At the DFT (r2SCAN) level, rhombohedral Mg₆Cu₇ (R-3m) shows a net moment of 0.0 μB per atom.
According to DFT (r2SCAN), monoclinic Pt₃Ag₂Au₄ (Cm) has a net moment of 0.0 μB per atom.
At the DFT (r2SCAN) level, KGa2Mo6N9 (P-6m2) shows a net moment of 0.0 μB per atom.
According to DFT (r2SCAN), tetragonal KSc₂ThTe₂ (P4/mmm) has a net moment of 0.0 μB per atom.